First-principles data

r2SCAN+rVV10 run on Y6BiSb2Te3 (No. 12) finished: band centre from the Fermi level (filled shells, Te 5p) = -4.48 eV
r2SCAN+rVV10 run on CsGe2SbCl8 (No. 2) finished: nearest neighbours (Ge–Cl) = 2.25 Å, nearest neighbours (Sb–Cl) = 2.62 Å, nearest neighbours (Cs–Cl) = 3.53 Å
r2SCAN+rVV10 run on Dy3TmS6 (R-3) finished: nearest neighbours (Tm–S) = 2.63 Å, nearest neighbours (Dy–S) = 2.69 Å
r2SCAN+rVV10 run on K3NaAg2As2 (Pm) finished: electrons per atom (filled shells, K 3p) = 6.0, band centre from the valence band top (filled shells, K 3p) = -14.40 eV, electrons per atom (filled shells, Ag 4d) = 9.8, band centre from the valence band top (filled shells, Ag 4d) = -4.08 eV, electrons per atom (filled shells, As 4s) = 1.8, band centre from the valence band top (filled shells, As 4s) = -9.66 eV